Computed values

DFT (PBE) predicts that a Zr substitutional on La (site 4 of 5) in lanthanum yttrium oxide La5YO9 (P3m1, trigonal) (substituted fraction x = 1/15) (remark: doubtful: the moment doesn't fit the electron count, so bands are partly filled on this k-mesh) has a total magnetization of the cell of 0.750 μ_B and a maximum site-projected spin moment of 0.059 μ_B.
DFT (PBE) gives the (001) surface of CrB-type SrSi (Cmcm) (12.1 Å film) (remark: doubtful) a near-Fermi-level density of states (DOS, window half-width ≈ 0.2 eV) of 0.241 states/eV per atom.
r2SCAN meta-GGA predicts that the (11-20) surface of KInS2 (R-3m) (7.8 Å film) has an ionization potential of 5.5 eV.
DFT (PBE) gives a vanadium substitutional on Ti (site 1 of 2) in ordered Hf0.25Ti0.75O2 (P2/m, monoclinic) (substituted fraction x = 1/6) (remark: doubtful) a total magnetization of the cell of 1 μ_B.